Computed values

1. Sr8Ag2P (space group C2/m): r2SCAN+rVV10 total magnetic moment per atom 0.1 μB/atom